Calculated properties

Calculations on B hopping along Si¹⁺-Si³⁺-O at a Si(110)/SiO2 interface, model E (entry 16: Si-Si 2.34 Å, Si-O-Si 128°) with charge +1 with DFT-HSE06 yield a final-state energy relative to the initial state of the hop of -0.330 eV.